Simulation summary

At the HSE06 hybrid DFT level, Zn2SeTe(110) surface (I-42d, tetragonal) (6.2 Å film) shows an electron affinity of 3.32 eV. According to HSE06 hybrid DFT, HfVO4(010) surface (P2/c, monoclinic) (5.1 Å film) has a theoretical band gap of 2.64 eV. According to GGA-PBEsol, an Ag_Ir center (site 2 of 3) in V3Ir5 (Amm2, orthorhombic) (1 in 20) has a substitution energy of 1.81 eV. According to PET-OMat-S (machine-learned potential), Co4Pt (I4/m, tetragonal) has a shear modulus (Hill average) of 85.39 GPa, a Young's modulus (Hill average) of 215.1 GPa, an elastic constant C11 of 242.4 GPa, an elastic constant C12 of 88.86 GPa, an elastic constant C13 of 117.0 GPa and an elastic constant C33 of 210.4 GPa. At the rVV10 level, a Br_S center (next to 3 Mo) in WMoSTe3 (P3m1, trigonal) (1 in 6) shows a substitution energy of 0.70 eV. At the GGA-PBEsol level, YScAgCu(110) surface (F-43m, cubic) (9.7 Å film) shows a theoretical band gap of 0.00 eV. At the HISS level, a neutral V_Si center in Ta2RuCoSi2 (R-3m, rhombohedral) (24-atom cell) shows a density of states within about 0.4 eV of the Fermi level of 0.482 states/eV per atom. At the HSE06 hybrid DFT level, a neutral V_Fe center in LaMnFeSi2 (I-4m2, tetragonal) (25-atom cell) shows a density of states within about 0.4 eV of the Fermi level of 0.328 states/eV per atom, a spin polarisation near the Fermi level of -16.93 %, a net spin moment of the cell of 30.51 μB and a largest spin moment on one atom of 3.909 μB. According to HSE06 hybrid DFT, a neutral V_Ti center in D019 titanium trialuminide (48-atom cell, Al-rich) (remark: doubtful: it includes the strain energy of another functional's geometry) has a formation energy of -0.39 eV. According to PET-OMat-S (machine-learned potential), Sc3HfZr2Ir6 (Cmmm) has a shear modulus (Hill average) of 64.16 GPa, a Young's modulus (Hill average) of 170.6 GPa, a highest zone-centre vibration of the computed cell of 278.9 cm⁻¹, an energy of mixing from ScHfIr2 and ScZrIr2 in the P4/mmm structure of 1.961 meV/atom, a Poisson's ratio (Hill average) of 0.329 and a longitudinal speed of sound in a polycrystal of 4.388 km/s. At the HSE06 hybrid DFT level, Sc2Au3In(10-10) surface (P-3m1, trigonal) (8.2 Å film) shows a theoretical band gap of 0.00 eV. According to r²SCAN+SOC, a Nb_Hf center (site 2 of 2) in Hf4GaSnN2 (P-6m2, hexagonal) (1 in 16) (remark: doubtful: it includes the strain energy of another functional's geometry) has a substitution energy of 0.86 eV. At the HSE06 hybrid DFT level, an O_N center (site 1 of 3) in VW5N6 (P-6m2, hexagonal) (1 in 24) (remark: doubtful: it includes the strain energy of another functional's geometry) shows a substitution energy of -0.41 eV. At the GGA-PBEsol level, TiCo2P2 (P-3m1, trigonal) shows a bulk modulus of 192 GPa. According to PET-OMat-S (machine-learned potential), the (001) surface of MoIrAl (Imma) (11.2 Å film) has a surface energy of 2.11 J/m2. At the BEEF-vdW level, TiFe4Zn (F-43m, cubic) (remark: doubtful) shows a density of states within about 0.4 eV of the Fermi level of 0.842 states/eV per atom, a spin polarisation near the Fermi level of -15.23 % and a largest spin moment on one atom of 1.839 μB. At the LDA (VWN) level, a two-dimensional (2D) nanosheet of PdSnSe3 (P21/m, monoclinic) (2 layers) (remark: doubtful: the k-mesh, or the interpolation on it, may be too coarse) shows a density of states within about 0.2 eV of the Fermi level of 0.369 states/eV per atom. At the HSE06 hybrid DFT level, a neutral Rh vacancy in SrMg2Rh2 (I4/mmm) (25-atom cell) shows a density of states within about 0.4 eV of the Fermi level of 0.327 states/eV per atom. According to HSE12, the (10-10) surface of Hf2As (P-62m) (18.7 Å film) (remark: doubtful: it includes the strain energy of another functional's geometry) has a surface energy of 1.42 J/m2. At the r2SCAN meta-GGA level, Ta2Nb2N5 (Cm, monoclinic) shows a formation energy of -1.30 eV/atom. According to r2SCAN meta-GGA, YbNi2P2(100) surface (I4/mmm, tetragonal) (9.6 Å film) has a work function of 4.03 eV. According to r2SCAN meta-GGA, Ge substituting for Si in CdZn3Si2O8 (Imm2) (1 in 4) has a substitution energy of 2.75 eV. At the GGA-PBEsol level, a neutral V_K center in K2HfTaO6 (Fm-3m, cubic) (40-atom cell, from the pure elements) shows a formation energy of 4.73 eV. At the r²SCAN+SOC level, the (010) surface of Hf4Zr3Ti (Pmn21) (12.6 Å film) (remark: doubtful) shows a density of states within about 0.2 eV of the Fermi level of 0.746 states/eV per atom.